First-principles data

ordered TlYTe1.5Se0.5 [No. 156] by r2SCAN+rVV10 => mean Bader charge (Tl) 0.52 e, mean Bader charge (Y) 1.88 e, mean Bader charge (Te) -1.17 e, mean Bader charge (Se) -1.29 e
SrTiSi3O9 [No. 188] by DFT (r2SCAN) => mean Bader charge (Sr) 1.73 e, mean Bader charge (Ti) 2.45 e, mean Bader charge (Si) 3.33 e, mean Bader charge (O) -1.58 e
LaGd2Mg3Ir3 [No. 38] by DFT (r2SCAN) => mean Bader charge (La) 1.31 e, mean Bader charge (Gd) 1.45 e, mean Bader charge (Mg) 1.46 e, mean Bader charge (Ir) -2.86 e
La2Pd3SnGe4 [P-4m2] by DFT (r2SCAN) => mean Bader charge (La) 1.57 e, mean Bader charge (Pd) -0.78 e, mean Bader charge (Sn) 0.13 e, mean Bader charge (Ge) -0.23 e
ordered Ba0.5Sr0.5Pt2 [No. 216] by DFT (r2SCAN) => mean Bader charge (Ba) 1.22 e, mean Bader charge (Sr) 1.40 e, mean Bader charge (Pt) -0.66 e
TiV2B2 [No. 127] by DFT (r2SCAN) => mean Bader charge (Ti) 1.09 e, mean Bader charge (V) 0.84 e, mean Bader charge (B) -1.38 e
Zr3Ti3Ga2Si [P-62m] by DFT (r2SCAN) => mean Bader charge (Zr) 1.16 e, mean Bader charge (Ti) 0.92 e, mean Bader charge (Ga) -1.91 e, mean Bader charge (Si) -2.46 e
AcInSe3 [No. 12] by r2SCAN+rVV10 => mean Bader charge (In) 1.16 e, mean Bader charge (Ac) 2.04 e, mean Bader charge (Se) -1.07 e
C17H11LaO11 [No. 2] by r2SCAN+rVV10 => mean Bader charge (La) 2.34 e, mean Bader charge (H) 0.24 e, mean Bader charge (C) 0.51 e, mean Bader charge (O) -1.25 e
V2AtCl5 [No. 6] by r2SCAN+U+rVV10 => mean Bader charge (V) 1.68 e, mean Bader charge (At) -0.25 e, mean Bader charge (Cl) -0.62 e
Y4Al3Si [Imm2] by DFT (r2SCAN) => mean Bader charge (Y) 1.46 e, mean Bader charge (Al) -1.11 e, mean Bader charge (Si) -2.52 e
Sr5SnTe6 [C2/m] by r2SCAN+rVV10 => mean Bader charge (Sr) 1.48 e, mean Bader charge (Sn) 0.80 e, mean Bader charge (Te) -1.36 e